transition-state theory on optB88-vdW//r2SCAN+rVV10 predicts that the reaction [C2H3O2]* + Hf(MeCp)2Me(OMe) → Me* + [C2H3O2]Hf(MeCp)2(OMe) (Hf(MeCp)2Me(OMe) = methoxo(methyl)bis(methylcyclopentadienyl)hafnium) at a full inhibitor layer of acetic acid (bound by AcOH + NH2* → C2H3O2* + NH3; 4.3 per nm²), less one molecule per cell, on amorphous Si3N4 with 4.3 NH2 and 4.3 NH per 100 Å² of surface (1.16 nm² cell, gas at 10 Pa) (remark: not checked against measurements; an unconfirmed saddle; its edge-sharing tetrahedra may be unusually reactive; one patch of a glass that a learned potential made; the slab has a lower form; with estimated vibrations) has a log10 of the rate constant of the reaction from the adsorbed state in s⁻¹ (250 °C) of -12.3.
rev-vdW-DF2 on r2SCAN+rVV10 geometries predicts that one H2 molecule on free-standing monolayer 1H-MoS2 with one S vacancy in the upper face (remark: r2SCAN+rVV10 missed its lab check on the few such cases measured; one such state, which may not be the lowest) has an energy relative to the free gas (dissociated and chemisorbed) of -0.216 eV.
HISS gives the point defect Mn_{Ga} in GaN (net spin 4 μB at charge 0 and 5 μB at charge -1) (remark: such values missed their lab check) a relaxation energy (charge 0, from the geometry of charge -1) of 0.71 eV, a Huang Rhys factor (charge 0, from the geometry of charge -1) of 11, an effective phonon energy (charge 0, along the 0/-1 configuration coordinate) of 60 meV, a relaxation energy (charge -1, from the geometry of charge 0) of 0.81 eV, a Huang Rhys factor (charge -1, from the geometry of charge 0) of 13 and an effective phonon energy (charge -1, along the 0/-1 configuration coordinate) of 58 meV.
CCSD(T)//ωB97X-D3(BJ) predicts that the gas-phase dissociative electron attachment e⁻ + ZnMe(SH) → ZnMe⁻ + SH (remark: not checked against measurements) has a thermochemical threshold energy at 0 K of 2.92 eV.
LAK on r2SCAN geometries gives an O atom (bonded to 3 In and 1 Ga; 2.67 Å from the defect) at interstitial H (charge -1; as a hydroxyl; nearest metals In at 2.6 Å, Zn at 2.6 Å, In at 2.6 Å, In at 2.6 Å and Zn at 2.7 Å) in amorphous In-Ga-Zn oxide (In:Ga:Zn = 2:1:1) (remark: such values missed their lab check; a learned potential made the glass; it may ionize in a larger cell; metals trap two of the electrons, and in HSE06 such forms are almost never as stable as charge +1) a quadrupole coupling C_Q of ¹⁷O of 3.02 MHz.
LAK on r2SCAN geometries predicts that an O atom (bonded to 3 In at 2.04 to 2.15 Å) in InGaZnO4 (amorphous, low density, 5.24 g/cm³) (defect-free, quenched sample 8) (remark: such values missed their lab check; a learned potential made the glass) has a quadrupole coupling C_Q of ¹⁷O of 4.71 MHz.
r2SCAN on r2SCAN+rVV10 geometries gives intact adsorbed Zr(NMe2)4 on pristine rhodium (111) substrate (coverage 1.01 per nm²) a work function with the adsorbate of 3.35 eV.
LDA on r2SCAN+rVV10 geometries gives an O vacancy at the 180° domain wall on (100) in polar orthorhombic (Pca2₁) HfO2 (with the tetragonal pattern kept and the polar layers in register, charge +2, defect at (0.25, 0.75, 0.25) of the non-polar parent's cell, 3-fold O site, one defect per 51 Å² of wall) (remark: not checked against measurements; the defect changes its form as the wall passes; a layer can be half reversed, so the wall's places are only nominal; the wall slides freely from some places; the fixed cell favours places midway through a step; the wall is held partway through a step, so it depends on the defects' spacing; uncorrected for its images' field, which can attract the wall) a binding energy to the wall (positive if they attract) of 0.649 eV.
HSE06 + Boltzmann transport with a constant mean free path gives HfNi3 (#166) (r2SCAN structure) (remark: the same calculation in r2SCAN missed its lab check; the mean Hall coefficient's sign depends on the scattering that is assumed; so anisotropic that a polycrystal's value can lie far from the mean) an ordinary weak-field Hall coefficient at 295 K (negative if electron-like) (field along a) of -6.00 ×10⁻¹⁰ m³/C, an ordinary weak-field Hall coefficient at 295 K (negative if electron-like) (field along c) of 12.2 ×10⁻¹⁰ m³/C and an ordinary weak-field Hall coefficient at 295 K (negative if electron-like) (averaged over directions) of 0.047 ×10⁻¹⁰ m³/C.
r2SCAN+rVV10 gives tetraisopropoxohafnium adsorbed on pristine TiN(100) (1.78 nm² cell) a shortest distance from the molecule's Hf to the surface's N of 1.98 Å, a shortest distance from the molecule's O to the surface's Ti of 2.18 Å, an elongation of the molecule's most stretched Hf-O bond on adsorption of 8 % and a net Bader charge of the adsorbed molecule of -0.53 e.
LC-ωPBE-D3(BJ)/SMD//B3LYP-D4 with no outer waters predicts that the complexation equilibrium [Cu(H2O)6]²⁺ + C2F3O2⁻ ⇌ [Cu(C2F3O2)(H2O)5]⁺ + H2O in water (ligand, in any protonation state: trifluoroacetate) (remark: the same calculation in ωB97M-V/SMD missed its lab check; the method's mean absolute error on like measurements is 8.8 log units) has a log10 of the binding constant at 25 °C of 4.8.
HSE06 ΔSCF on r2SCAN geometries predicts that Va_{Zr}-F_{O} in HfO4Zr (#7) (polar orthorhombic phase, Hf and Zr in alternate (001) planes, charge -1, on the O site with 2 Hf at 2.04 to 2.13 Å and 1 Zr at 2.17 Å, atom: Hf with 6 O at 2.05 to 2.24 Å and 1 F at 2.13 Å, 2.1 Å from the defect) (remark: such values missed their lab check, which had only other elements; the frozen core may make Hf's shifts 10 to 20% too large) has a core-level Hf 4f binding-energy shift (relative to the perfect crystal) of -0.11 eV.
optB88-vdW on rev-vdW-DF2 geometries predicts that an ordered monolayer of the phosphonic acid C11H25O4P (R-PO(OH)2 → RPO3H* + ½ H2, R = 11-hydroxyundecyl) on pristine (110) facet of W (remark: this kind of calculation missed its lab check) has a packing density with the lowest energy per molecule (out of 3.54, 4.04 and 4.72) of 4.72 molecules/nm².
B3LYP-D4/C-PCM predicts that the third intermediate in the aqueous cleavage of the Si-O bond of SiF3-OSiH3 (a cluster model of SiO2) by water (helped by HF) (3 further explicit waters, etchant at 1 mol/L, associative path; at this point: adduct) has a Si-O distance (bond to the leaving group) of 1.903 Å.
HSE06+rVV10 on r2SCAN+rVV10 geometries gives Nb adatom on a free-standing 1H-MoS2 monolayer with two neighbouring V_S2 column vacancies, top and bottom S missing in each (remark: not checked against measurements; leaving the opening costs more; a lower state that displaces an atom of the sheet isn't counted) a barrier to pass through the sheet from its deepest site of 2.08 eV.
transition-state theory with Eckart tunneling on ωB97M-V//ωB97X-D3(BJ) gives the oxidative addition reaction RhCl(CO) + NH3 → RhH(NH2)Cl(CO) in the gas phase (remark: this method missed its lab check on rates; needs a change of spin, so may be far slower; may be far slower at low pressure) a log10 of the reaction probability per collision (100 °C, singlet path, high-pressure limit) of -10.3, a log10 of the reaction probability per collision (200 °C, singlet path, high-pressure limit) of -8.9, a log10 of the reaction probability per collision (300 °C, singlet path, high-pressure limit) of -8.0 and a log10 of the reaction probability per collision (400 °C, singlet path, high-pressure limit) of -7.3.
rev-vdW-DF2 predicts that HfCp2Me2 adsorbed on bare Ru(0001) (coverage 0.99 per nm², intact) (remark: at best metastable, as a reacted form is lower in r2SCAN+rVV10) has a shortest bond from adsorbate C to surface Ru of 2.18 Å.
PBEsol on HSE06 geometries gives F on O's site in rutile TiO2 (P42/mnm) (charge 0, spin 1/2, about Cs symmetry, nucleus: F with 3 Ti at 2.08 to 2.14 Å, part of the defect, 2.08 Å from the atom with the most spin) (remark: in a test radical the isotropic part was over 25% off the all-electron value) an isotropic ¹⁹F hyperfine coupling a of -5.18 MHz and an axial ¹⁹F hyperfine coupling b (A∥ = a + 2b) of 8.12 MHz.
LAK on r2SCAN geometries predicts that a Ga atom (with a share of the trapped electrons; neighbours O at 1.90, 1.92 and 1.95 Å; nearest metal Ga at 2.51 Å; 1.22 Å from the defect) at an O vacancy (charge 0; the missing O was bonded to 3 Ga; nearest metals Ga at 1.2 Å, Ga at 1.9 Å, Ga at 2.5 Å, Ga at 3.3 Å and Ga at 3.4 Å) in amorphous Ga2O3 (a-Ga2O3) (remark: such values missed their lab check; a learned potential made the glass; includes a lasting rearrangement of the glass) has a quadrupole coupling C_Q of ⁷¹Ga of -20.8 MHz and a field-gradient asymmetry η of 0.65.
ωB97M-V without VV10//ωB97X-D3(BJ) predicts that gaseous TiF4(py) (name: tetrafluoro(pyridine)titanium) (remark: not checked against measurements) has a mean static electronic polarizability of 14.5 Å³.
B2GP-PLYP-D3(BJ)//ωB97X-D3(BJ) predicts that gaseous Ti(NH2)2(NMe2) (name: diamido(dimethylamido)titanium) (remark: not checked against measurements; a ground state's spin is unsure; the ion is at best metastable) has an adiabatic electron affinity of -0.20 eV and an anion vertical detachment energy of 0.12 eV.
HSE06 + Boltzmann transport with a constant mean free path gives HgPt (#123) (r2SCAN structure) (remark: the same calculation in r2SCAN missed its lab check; the mean Hall coefficient's sign depends on the scattering that is assumed) an ordinary weak-field Hall coefficient at 295 K (negative if electron-like) (field along a) of -0.494 ×10⁻¹⁰ m³/C, an ordinary weak-field Hall coefficient at 295 K (negative if electron-like) (field along c) of 2.04 ×10⁻¹⁰ m³/C and an ordinary weak-field Hall coefficient at 295 K (negative if electron-like) (averaged over directions) of 0.350 ×10⁻¹⁰ m³/C.
HSE06 predicts that interstitial O in non-crystalline In-Zn oxide of metal ratio In:Zn = 5:1 (at a site where it rests at charge 0 as a peroxide ion, with O bonded to Zn at 1.95 Å, In at 2.36 Å, and O bonded to Zn at 2.12 Å, In at 2.15 Å) (remark: a learned potential made the glass; not checked against measurements, and a related check on crystals missed; the RPA puts such levels lower in energy; one site in one model) has a transition level below conduction band (0/-2) of 0.30 eV.
scalar-relativistic Hartree-Fock predicts that a neutral As atom interacting with a neutral Y atom in vacuum (lowest electronic state found, head-on collision, by centre-of-mass energy) (remark: not checked against measurements) has a distance of closest approach (at 1000 eV) of 0.619 Å and a distance of closest approach (at 3000 eV) of 0.4371 Å.
r2SCAN gives an In atom (bonded to 5 O; to 6 O without the defect; 2.58 Å from the defect) at an O vacancy (charge +2; the missing O was bonded to 1 In and 2 Zn; nearest metals Zn at 2.2 Å, In at 2.6 Å, Zn at 2.9 Å, Zn at 3.2 Å and In at 3.2 Å) in amorphous 3:1:2 indium-gallium-zinc oxide (remark: not checked against measurements; a learned potential made the glass; without the cell's charged background, about 0.2 eV higher per unit of positive charge; with the core hole its sign may differ) an initial-state In 1s binding-energy shift (relative to its element's mean in the defect-free film) of 0.35 eV and an initial-state In 1s binding-energy shift (relative to the same atom without the defect) of 0.56 eV.
transition-state theory on PBE0-D3(BJ) gives the gas-phase reaction Co(EtCp)2 + H2O → Co(EtCp)(OH) + EtCpH (remark: not checked against measurements; a ground state's spin is unsure; the products need a change of spin; the barrier from the reactants' complex may be much higher) a log10 of the rate per molecule in s⁻¹ under 100 Pa of the co-reactant (200 °C) of -9.0, a log10 of the rate per molecule in s⁻¹ under 100 Pa of the co-reactant (300 °C) of -7.0 and a log10 of the rate per molecule in s⁻¹ under 100 Pa of the co-reactant (400 °C) of -5.6.
HSE06 on r2SCAN geometries gives a Zn atom (neighbours O at 1.95, 1.97, 1.98 and 2.10 Å; nearest metal Zn at 2.69 Å; 5.27 Å from the defect) at an O vacancy (charge +1; the missing O was bonded to 4 Zn; nearest metals Zn at 1.8 Å, Zn at 1.9 Å, Zn at 2.4 Å, Zn at 3.0 Å and Zn at 3.1 Å) in amorphous gallium-zinc oxide (1:5 Ga:Zn) (remark: not checked against measurements; a learned potential made the glass; the isotropic part lacks core polarization; this form is never the stable one in HSE06) an isotropic ⁶⁷Zn hyperfine coupling of 9.6 MHz, a principal ⁶⁷Zn hyperfine value (smallest in size) of 9.0 MHz, a principal ⁶⁷Zn hyperfine value (middle in size) of 9.2 MHz and a principal ⁶⁷Zn hyperfine value (largest in size) of 10.5 MHz.
LC-ωPBE-D3(BJ)/SMD//B3LYP-D4 gives HF-induced Si–O scission of Si(NH2)(OH)2-OSiH3 (SiON cluster model) in water (3 further explicit waters, etchant at 1 mol/L, associative path) (remark: this method missed its lab check; the change with temperature is unreliable; probably overstates the barrier, as another protonated group would leave first) a log10 of the Eyring rate per bond in s⁻¹ (80 °C, 1 mol/L of etchant) of 1.8.
LAK + Landauer transport predicts that S at the Σ13 (431)[-111] symmetric tilt grain boundary in fcc Cu (substituting for Cu, 3.07 solute atoms per nm²) (remark: the same calculation in r2SCAN missed its lab check on pure metals' clean boundaries; may not be converged) has a specific resistance added to the clean boundary's of 0.444 fΩ m², a specific resistance of 0.590 fΩ m², a mean electron reflection probability of 40.5 % and a Landauer conductance per area of 0.6861 ×10¹⁵ S/m².
rev-vdW-DF2 predicts that the W_Ta defect 1.3 Å beneath the Al-terminated (110) surface of Al3Ta (remark: this method missed its lab check on pure metals) has a substitution energy (W taken from solid W, Ta returned to solid Ta) of 0.68 eV and a segregation energy (from the like site 4.0 Å deep, negative if this site is favored) of 0.08 eV.
HSE06-D3(BJ)//r2SCAN+rVV10 predicts that the reaction O-[C3H9Si]* + Ru(EtCp)2 → O-Ru(EtCp)* + [C3H9Si]EtCp (Ru(EtCp)2 = bis(ethylcyclopentadienyl)ruthenium) at a full inhibitor layer of (diethylamino)trimethylsilane (bound by SiMe3(NEt2) + H* → SiC3H9* + C4H11N; 2.8 per nm²), less one molecule per cell, on a-SiO2 with a surface OH coverage of 4.1 per nm² (1.45 nm² cell) (remark: not checked against measurements; one patch of a glass that a learned potential made; the slab has a lower form) has a reaction energy (from the separated reactants to the adsorbed products) of 2.99 eV and a reaction energy (from the separated reactants to the separated products) of 3.73 eV.
HSE06-D3(BJ)//r2SCAN+rVV10 gives the reaction PH3(g) → PH2* + H* (dissociative adsorption; PH2 goes to the Ge atom and H to the P atom) at the two atoms of one dimer (bare Ge and bare P) on 2×1-reconstructed clean Ge(001) (2.56 nm² cell) (remark: not checked against measurements; its electronic state is in doubt) a reaction energy (from the separated reactants to the product) of -1.44 eV.